First-principles data

Q: What does r²SCAN+rVV10 give for a Ta-on-Nb substitution (TaNb) in NbWS4 [P-6m2, No. 187] (25% Ta)?
A: The average DOS within approximately ±0.4 eV of the Fermi level is 0.338 states/eV per atom.